DFT results

At the HSE06 ΔSCF on r2SCAN+rVV10 geometries level, a C atom (bonded to 3 H and Si; C-Si 1.87 Å) of intact adsorbed SiMe2Cl2 on hydroxylated monoclinic HfO$_2$($\bar{1}$11) surface (2.3 terminal OH/nm², 2.3 bridging OH/nm²) (surface coverage 0.76 nm⁻²) (remark: its lab check passed, but had no case like this; partly dissociated, with a bond stretched by over 18%; at best metastable, as a reacted form is lower) shows a BE(C 1s) relative to E$_{vac}$ of the surface prior to adsorption (single-line experimental calibration) of 289.36 eV.

According to r2SCAN ΔSCF on r2SCAN+rVV10 geometries, a C atom (in C7H12HfNO; bonded to 3 H and N; one of 2 alike) of the adsorbed product of the step O-Hf(C5H5)(NMe2)2* + H2O → O-Hf(C5H5)(NMe2)(OH)* + HNMe2 (earlier: HfCp(NMe2)3 binds at O-H and loses NMe2 as HNMe2) on a-Ta$_2$O$_5$ functionalized with OH at 4.7 groups/nm² (surface coverage 0.79 nm⁻²) (remark: its lab check passed, but had no case like this; one small patch, and a learned potential made the glass; the surface is metastable, as it has a lower form; the product may have lower forms) has a BE(C 1s) relative to E$_{vac}$ of the surface prior to adsorption (single-line experimental calibration) of 290.20 eV.

According to r2SCAN ΔSCF on r2SCAN+rVV10 geometries, a C atom (bonded to H and 2 C) of intact adsorbed hexafluoroacetylacetone (enol) on bare TiO$_2$ anatase (101) surface (surface coverage 0.86 nm⁻²) (remark: its lab check passed, but had no case like this; at best metastable, as a reacted form is lower) has a BE(C 1s) relative to E$_{vac}$ of the surface prior to adsorption (single-line experimental calibration) of 289.77 eV.

According to r2SCAN ΔSCF on r2SCAN+rVV10 geometries, a C atom (in C2H5; bonded to 3 H and C) of the adsorbed product of the step ZnEt2 → ZnEt* + Et* on bare Pd(111) (coverage 0.95 per nm²) (remark: its lab check passed, but had no case like this; the product may have lower forms) has a C 1s BE (vs. E$_F$, one-point calibration to experiment) of 283.81 eV.

At the PBEsol ΔSCF on r2SCAN+rVV10 geometries level, a C atom (bonded to 2 H, C and P) of intact adsorbed BuPO3H2 on F-terminated amorphous SiO$_2$ (4.1 F nm⁻²) (surface coverage 0.69 nm⁻²) (remark: its lab check passed, but had no case like this; one small patch, and a learned potential made the glass; the surface is metastable, as it has a lower form) shows a BE(C 1s) relative to E$_{vac}$ of the surface prior to adsorption (single-line experimental calibration) of 291.74 eV.

At the r2SCAN ΔSCF on r2SCAN+rVV10 geometries level, a C atom (in C3H9Si; bonded to 3 H and Si; one of 3 alike) of reacted SiHMe3 (split into C3H9Si (on O) and H (on Zn)) on (0001) face of wurtzite-structure ZnO after hydroxylation, carrying 5.6 OH bridges per nm² (surface coverage 0.92 nm⁻²) (remark: its lab check passed, but had no case like this; the slab has an unscreened polarization field; the slab's own field lowers the top's lines by roughly 0.2 eV against the substrate's; other products may be lower) shows a BE(C 1s) relative to E$_{vac}$ of the surface prior to adsorption (single-line experimental calibration) of 287.24 eV.

According to HSE06 ΔSCF on r2SCAN+rVV10 geometries, a C atom (in C3H9Si; bonded to 3 H and Si; C-Si 1.87 Å; one of 2 alike) of reacted SiMe3Cl (split into C3H9Si (on O) and Cl (on Y)) on fluorinated bixbyite Y2O3(111), with 3.1 bridging F per nm² (coverage 0.52 per nm²) (remark: its lab check passed, but had no case like this; other products may be lower) has a BE(C 1s) relative to E$_{vac}$ of the surface prior to adsorption (single-line experimental calibration) of 289.44 eV.

According to RPBE ΔSCF on r2SCAN+rVV10 geometries, a C atom (in C3H9Si; bonded to 3 H and Si) of the adsorbed product of the step SiMe3(NMe2) → SiMe3* + NMe2* on pristine Ru(0001) (surface coverage 0.99 nm⁻²) (remark: its lab check passed, but had no case like this; the product may have lower forms) has a C 1s BE (vs. E$_F$, one-point calibration to experiment) of 283.75 eV.

At the PBEsol ΔSCF on r2SCAN+rVV10 geometries level, a C atom (in C6O5W; bonded to W, and to N of the surface) of reacted W(CO)6 (split into C6O5W (on Al and N) and O (on Al)) on bare AlN (10$\bar{1}$0) substrate (surface coverage 1.08 nm⁻²) (remark: its lab check passed, but had no case like this; other products may be lower; less sure, as electrons probably drifted into a level that the hole pulls down) shows a BE(C 1s) relative to E$_{vac}$ of the surface prior to adsorption (single-line experimental calibration) of 290.43 eV.

At the HSE06 ΔSCF on r2SCAN+rVV10 geometries level, a C atom (in CH3; bonded to 3 H, and to Si of the surface) of reacted AlMe2Cl (split into CH3AlBrCl (with Br from the slab, with no bond to the surface) and CH3 (on Si)) on Si(100)-(2×1), with one Br on each dimer atom (coverage 0.85 per nm²) (remark: its lab check passed, but had no case like this; other products may be lower) shows a BE(C 1s) relative to E$_{vac}$ of the surface prior to adsorption (single-line experimental calibration) of 288.67 eV.

According to r2SCAN ΔSCF on r2SCAN+rVV10 geometries, a C atom (bonded to 2 H, C and S) of intact adsorbed EtSH on beta-Ga$_2$O$_3$ (010) (clean surface) (surface coverage 0.73 nm⁻²) (remark: its lab check passed, but had no case like this; the surface is metastable, as it has a lower form; at best metastable, as a reacted form is lower) has a BE(C 1s) relative to E$_{vac}$ of the surface prior to adsorption (single-line experimental calibration) of 291.72 eV.

According to r2SCAN ΔSCF on r2SCAN+rVV10 geometries, a C atom (bonded to 3 H and C; one of 2 alike) of intact adsorbed acetylacetone (enol) on bare GaN (10$\bar{1}$0) substrate (surface coverage 1.01 nm⁻²) (remark: its lab check passed, but had no case like this; at best metastable, as a reacted form is lower) has a BE(C 1s) relative to E$_{vac}$ of the surface prior to adsorption (single-line experimental calibration) of 289.55 eV.

According to HSE06 ΔSCF on r2SCAN+rVV10 geometries, a C atom (in C3H9Si; bonded to 3 H and Si; one of 3 alike) of the adsorbed product of the step O-H* + SiMe3(NMe2) → O-SiMe3* + HNMe2 on hydroxylated monoclinic ZrO$_2$ (001) facet with 7.5 μ-OH groups per nm² (surface coverage 0.93 nm⁻²) (remark: its lab check passed, but had no case like this; the product may have lower forms) has a BE(C 1s) relative to E$_{vac}$ of the surface prior to adsorption (single-line experimental calibration) of 288.98 eV.

At the r2SCAN ΔSCF on r2SCAN+rVV10 geometries level, a C atom (bonded to H and 2 C, and to Co of the surface; C-C 1.43 to 1.44 Å, C-surface Co 2.36 Å; one of 2 alike) of intact adsorbed PhSH on bare Co(0001) (coverage 1.19 per nm²) (remark: its lab check passed, but had no case like this; at best metastable, as a reacted form is lower) shows a C 1s BE (vs. E$_F$, one-point calibration to experiment) of 284.84 eV.

At the r2SCAN ΔSCF on r2SCAN+rVV10 geometries level, a C atom (bonded to 3 H and Al) of intact adsorbed AlMe on pristine Cu(111) (surface coverage 1.14 nm⁻²) (remark: its lab check passed, but had no case like this; the hole is probably overscreened in this small cell) shows a C 1s BE (vs. E$_F$, one-point calibration to experiment) of 283.69 eV.

According to PBEsol ΔSCF on r2SCAN+rVV10 geometries, a C atom (in C3H7Cl2Si; bonded to 2 H, C and Si) of reacted Si(nPr)Cl3 (split into C3H7Cl2Si (on Cu and O) and Cl (on Cu)) on bare Cu$_2$O (111) substrate (surface coverage 0.81 nm⁻²) (remark: its lab check passed, but had no case like this; another termination may be more stable; the surface is metastable, as it has a lower form; includes a rearrangement of the slab; other products may be lower) has a BE(C 1s) relative to E$_{vac}$ of the surface prior to adsorption (single-line experimental calibration) of 290.07 eV.